Simulation summary

When the B-H pair (interstitial B and interstitial H) in Ru (space group P63/mmc) (96-site supercell, 2.72 Å apart, sharing 2 host neighbours, B beside 6 Ru, H beside 6 Ru) is calculated with RPBE on rescaled r2SCAN geometries (remark: not checked against measurements), the E_b (positive if bound) is -0.020 eV.